DFT results

InGaS2 [P-3m1], +1.5% biaxial strain in the (0001) plane / PBE+D3(BJ) / lowest zone-centre optic mode frequency (negative when imaginary) 19.20 1/cm
tetragonal Sc3InAl2N6 [P4mm] / GGA-PBE / lowest zone-centre optic mode frequency (negative when imaginary) -96.64 1/cm
rhombohedral Bi2Te3 [R-3m] / DFT-LDA / lowest zone-centre optic mode frequency (negative when imaginary) 43.51 1/cm
hexagonal Be5Zn [P6/mmm] / vdW-DF-cx (remark: doubtful: the result may have an error that comes from the set-up or the analysis) / lowest zone-centre optic mode frequency (negative when imaginary) 463.3 1/cm